Simulation summary

r²SCAN predicts that a sheet of WS2 has a CBM depth below vacuum of 3.98 eV. SevenNet-l3i5 (machine-learned potential) gives SnGeSi₂O₈ (Pm) ((100) biaxial strain, ε = -0.75%) a V/N of 9.4 A^3/atom. r²SCAN predicts that BaHfSi3O9 (P-6c2) has a theoretical Eg of 5.34 eV. GGA-PBEsol predicts that BaLiAgGeSe₄ (I4̄) (uniaxial strain ε = +3% along [001]) has an average transverse strain of -0.755 %. GGA-PBEsol gives ScRuNi2O6 (R3) (remark: not the ground state; doubtful) a V/N of 10.1 A^3/atom. AM05 gives ordered Ge₀.₃₇₅Si₀.₆₂₅ (Pmm2) ((001) biaxial strain, ε = +3%) (remark: without LO-TO splitting) a highest optical phonon frequency at Γ of 458 1/cm. GGA-PBEsol predicts that Mg₂ZnO₃ (P3̄m1) (uniaxial strain ε = -2% along [0001]) (remark: without LO-TO splitting) has a highest optical phonon frequency at Γ of 621 1/cm. GGA-PBE gives marcasite FeS₂ ((001) biaxial strain, ε = -1.5%) a lowest ω_opt(Γ) (< 0 if imaginary) of 205.7 1/cm, a direction-averaged optical dielectric constant of 19.39 and a long-wavelength refractive index n∞ averaged over polarisation directions of 4.403. When unstrained FeS2 (Pa-3) is measured, the electronic permittivity is 21.32 (infrared reflectivity oscillator fit) and the refractive index is 2.6 (at 550 nm). PBE+D3(BJ) gives InGa₃Se₂S₂ (P3m1) a lattice parameter a of 3.754 Å, a c-axis length of 15.91 Å, a density of 4.670 g cm⁻³, an average nearest-neighbor distance ⟨dNN⟩ of 2.462 Å, a minimum first-shell distance around Se of 2.473 Å and a longest Se–X distance (X = first-shell neighbor) of 2.476 Å. GGA-PBEsol predicts that Al3NPAs (P3m1) (+2% biaxial strain in the (0001) plane) has a strain energy Es of 7.651 meV per atom and an average in-plane stress (σxx + σyy)/2 (tensile > 0) of 3.485 GPa. r²SCAN predicts that WSiC₂ (Cm) has an E_form of 0.26 eV per atom. DFT-LDA gives t-ZrO₂ a theoretical minimum direct energy gap of 4.107 eV. Experimentally, ZrO2 (tetragonal, P42/nmc) has a smallest direct gap of 5.87 eV (film, nanostructure, 5 nm layers in Al2O3 nanolaminate, Al2O3 absorption subtracted, optical transmission and reflection). GGA-PBE predicts that ordered InSb₀.₂₅As₀.₇₅ (P3m1) ((0001) biaxial strain, ε = +0.8%) has a V/N of 32.0 A^3/atom. GGA-PBE predicts that Ga₃AlP₃As (Cm) has a minimum first-shell distance around Al of 2.378 Å and a longest Al–X distance (X = first-shell neighbor) of 2.460 Å. r²SCAN gives SrCu₂O₂ (I4₁/amd) ((110) biaxial strain, ε = -2%) a strain component in the direction normal to (110) of 2.884 %. r²SCAN gives InCuO (P4₃22) (external pressure of 4.5 GPa) a volume strain εV of -6.894 %.